Calculated properties

monoclinic ordered Sn₀.₃Ge₀.₇ in No. 8, neutral Ge-on-Sn antisite (GeSn) (site 1 of 3), 30-atom cell, Sn-rich
functional: GGA-PBEsol
formation energy: -0.37 eV

trigonal GeBi₂Sb₂Te₇ in No. 156, neutral vacant Bi site (VBi) (site 1 of 2), 48-atom cell, from the pure elements
functional: r2SCAN+rVV10
remark: doubtful: it includes the strain energy of another functional's geometry
formation energy: 2.75 eV

trigonal Cd₂HgSeTe₂ in No. 156, neutral Hg-on-Se antisite (HgSe), 24-atom cell, from the pure elements
functional: PW91
remark: doubtful: it includes the strain energy of another functional's geometry
formation energy: 2.95 eV

rutile TiO2 in P42/mnm, neutral H interstitial, 24-atom cell, Ti-rich
functional: LDA
formation energy: -0.16 eV

monoclinic InAl₅N₆ in No. 8, neutral interstitial Cu atom (Cuᵢ), 36-atom cell, from the pure elements
functional: GGA-PBE
formation energy: 5.77 eV

trigonal Cs₄Au₆S₅ in No. 157, neutral vacant S site (VS) (3-fold site), 30-atom cell, from the pure elements
functional: r2SCAN+D3(BJ)
remark: doubtful: it includes the strain energy of another functional's geometry
formation energy: 1.87 eV

trigonal SnSi₂Ge₃ in No. 156, neutral vacant Si site (VSi) (site 2 of 2), 24-atom cell, from the pure elements
functional: WC
remark: doubtful: it includes the strain energy of another functional's geometry
formation energy: 2.22 eV

rhombohedral RbKBrI in No. 160, neutral Br-on-I antisite (BrI), 28-atom cell, from the pure elements
functional: LDA
formation energy: -0.42 eV

rhombohedral Cd₃ZnSSe₃ in No. 160, neutral vacant Se site (VSe), 32-atom cell, from the pure elements
functional: PET-OMat-S (machine-learned potential)
formation energy: 2.47 eV

tetragonal LiMg₆MnO₈ in No. 123, neutral vacant O site (VO) (next to 2 Li and 4 Mg), 32-atom cell, from the pure elements
functional: GGA-PBE
remark: doubtful: it includes the strain energy of another functional's geometry
formation energy: 5.88 eV

monoclinic RuCoNi₂Ge₄ in No. 6, neutral vacant Co site (VCo) (site 1 of 2), 32-atom cell, from the pure elements
functional: GGA-PBEsol
formation energy: 0.89 eV

MgCdTe2 in R3m, neutral Cd-on-Te antisite (next to 1 Cd and 3 Mg), under -2% of biaxial strain in the (0001) plane ({111} on the underlying cubic axes), 28-atom cell, from the pure elements
functional: GGA-PBEsol
formation energy: 3.68 eV

orthorhombic Na₃Ag₂Cl₅ in No. 71, neutral vacant Na site (VNa) (site 1 of 2), 30-atom cell, from the pure elements
functional: GGA-PBEsol
formation energy: 3.30 eV

rutile manganese dioxide, neutral interstitial F atom (Fᵢ), 24-atom cell, Mn-rich
functional: GGA-PBEsol
formation energy: 3.00 eV

Ni2SbTe2 in P63/mmc, neutral H interstitial, 30-atom cell, from the pure elements
functional: r2SCAN+rVV10
remark: doubtful: it includes the strain energy of another functional's geometry
formation energy: 0.79 eV

KBi2 in Fd-3m, neutral K-on-Bi antisite, 24-atom cell, Bi-rich
functional: LDA
remark: doubtful: it includes the strain energy of another functional's geometry
formation energy: 1.07 eV

MoWS4 in P-6m2, neutral W vacancy, 24-atom cell, from the pure elements
functional: rSCAN
remark: doubtful: it includes the strain energy of another functional's geometry
formation energy: 6.61 eV

TiNbAl6 in C2/m, neutral H interstitial, 24-atom cell, from the pure elements
functional: GGA-PBEsol
formation energy: 0.04 eV

HfZrGe2O8 in C2, neutral Hf-on-Ge antisite (site 1 of 2), 24-atom cell, from the pure elements
functional: r²SCAN
remark: doubtful
formation energy: -5.40 eV

HfPdBi in I4mm, neutral Hf-on-Bi antisite, 27-atom cell, from the pure elements
functional: r²SCAN
formation energy: -0.68 eV

trigonal lanthanum yttrium oxide in No. 156, neutral Y-on-La antisite (YLa), 30-atom cell, from the pure elements
functional: MACE-MPA-0 (machine-learned potential)
formation energy: -0.18 eV

trigonal Si₃CGe₂ in No. 156, neutral vacant Si site (VSi) (next to 1 C), 24-atom cell, from the pure elements
functional: LDA
remark: doubtful: it includes the strain energy of another functional's geometry
formation energy: 1.86 eV

hexagonal Ta₃SnS₆ in No. 193, neutral Ta-on-Sn antisite (TaSn), 40-atom cell, from the pure elements
functional: PET-OMat-S (machine-learned potential)
formation energy: -0.32 eV

orthorhombic CdHgSSe in No. 25, neutral Se-on-Hg antisite (SeHg), 32-atom cell, from the pure elements
functional: r²SCAN
remark: doubtful: it includes the strain energy of another functional's geometry
formation energy: 2.00 eV

AuBiTe4 in P2/m, neutral Au vacancy, 24-atom cell, from the pure elements
functional: SevenNet-0 (machine-learned potential)
formation energy: 0.47 eV

L10 NiFe, neutral vacant Ni site (VNi), 32-atom cell, Fe-rich
functional: r2SCAN+rVV10
remark: doubtful: it includes the strain energy of another functional's geometry
formation energy: 1.96 eV

hexagonal Nb₃Te₄ in No. 176, neutral vacant Te site (VTe) (6-fold site), 28-atom cell, Nb-rich
functional: SCAN
remark: doubtful: it includes the strain energy of another functional's geometry
formation energy: 1.94 eV

monoclinic ordered Ge₀.₂Si₀.₈ in No. 8, neutral interstitial Cu atom (Cuᵢ), 30-atom cell, Si-rich
functional: WC
remark: doubtful: it includes the strain energy of another functional's geometry
formation energy: 1.52 eV

orthorhombic ordered Ge₀.₂₅Si₀.₇₅ in No. 38, neutral Ge self-interstitial (Geᵢ), under +0.75% of biaxial strain in the (11-20) plane, 32-atom cell, Ge-rich
functional: PET-OMat-S (machine-learned potential)
formation energy: 3.27 eV

Hf2IrPtSi2 in Pmc21, neutral Si-on-Ir antisite, 24-atom cell, from the pure elements
functional: PET-MAD-S 1.6 (machine-learned potential)
formation energy: 2.15 eV

orthorhombic ordered Ge₀.₈Si₀.₂ in No. 74, neutral vacant Si site (VSi), 30-atom cell, Si-rich
functional: SevenNet-0 (machine-learned potential)
formation energy: 1.83 eV

Sn2Si3C4Ge in Cm, neutral C vacancy (site 2 of 4), 30-atom cell, from the pure elements
functional: LDA
remark: doubtful: it includes the strain energy of another functional's geometry
formation energy: 0.98 eV